Computed values

formula; symmetry; theory; result
EuSb3O8; C2, No. 5; r2SCAN; "largest atomic moment 6.05 μB; magnetisation 0.46 T; size of the spin polarisation at Fermi level 95 %; lead of parallel spins over the best other order 1 meV per magnetic atom"
NaY2FeO6; P21/c; PBE; "largest atomic moment 2.21 μB; magnetisation 0.00 T; lead of parallel spins over the best other order -5.5 meV per magnetic atom"
Fe2NiRh; P4/mmm; r2SCAN; "largest atomic moment 3.26 μB; magnetisation 1.86 T; size of the spin polarisation at Fermi level 68 %; lead of parallel spins over the best other order 53 meV per magnetic atom"
iron tetrachloride; P2/m, No. 10; r2SCAN+rVV10; "largest atomic moment 3.25 μB; magnetisation 0.00 T; lead of parallel spins over the best other order -4 meV per magnetic atom"